DFT results

Hf2Ta2Se2Te5S (Cm) by r²SCAN (remark: doubtful: it includes the strain energy of another functional's geometry) -> formation energy -0.90 eV/atom
magnesium zinc sulfide (MgZnS2) (I-42d), (110) face, slab thickness = 7.8 Å by GGA-PBEsol -> calculated band gap 2.90 eV
Mg4AlGa3Te4Se6 (Cm) by BEEF-vdW -> formation energy -0.70 eV/atom
Ge2SnTe4 (C2/m), (110) surface, 15.5 Å film by r2SCAN+SOC (remark: doubtful: it includes the strain energy of another functional's geometry) -> γ_surf 0.17 J/m^2